Task: estimate the r2SCAN on r2SCAN+rVV10 geometries result for a surface W atom (bonded to H and 10 W, and to S of the adsorbate; 0.1 Å above the adsorbate-free surface's top heavy atom) beside the adsorbed product of the step EtSH → SEt* + H* (EtSH dissociates at a bond to H) on W(110) (clean surface) (θ = 0.88 nm⁻²) (remark: the product may have lower forms).
Answer: initial-state Bader charge of W (no core hole) 0.29 e and Bader charge on W in the core-hole state, including the charge of the hole -0.27 e